Simulation summary

SnSb2Se2Te2 (R3m) by r²SCAN => calculated gap between the highest occupied and lowest unoccupied levels 0.100 eV
2H-AuAlO2 (P63/mmc), neutral H interstitial, 32-atom cell by mBJ => calculated gap between the highest occupied and lowest unoccupied levels 0.000 eV
Sn3N4 (tin nitride) (P31c) by GGA-PBE => calculated gap between the highest occupied and lowest unoccupied levels 0.145 eV, calculated largest energy gap near the Fermi level 0.237 eV; vs observed: Sn3N4 (γ, spinel, Fd-3m): band gap 1.6 eV (direct, approximate)
Li8PbO6 (lithium lead oxide) (R-3) by vdW-DF-cx => calculated gap between the highest occupied and lowest unoccupied levels 2.153 eV
In4AsSb3 (Amm2), Cd substituting for In (next to 2 As and 2 Sb), 25% Cd by revPBE+D3(BJ) => calculated gap between the highest occupied and lowest unoccupied levels 0.000 eV
In4PAsSb2 (P3m1), neutral Sb-on-P antisite, under -0.75% of biaxial strain in the (0001) plane (on the ordered crystal's own axes), 32-atom cell by HSE03 => calculated gap between the highest occupied and lowest unoccupied levels 0.000 eV
SnGe15 (P3m1), As substituting for Ge (site 5 of 15), 1 in 45 by GFN1-xTB (tight binding) => calculated gap between the highest occupied and lowest unoccupied levels 0.000 eV
gamma-InSe, Sn_In center (site 2 of 2), 1 out of 14 by LDA => calculated gap between the highest occupied and lowest unoccupied levels 0.000 eV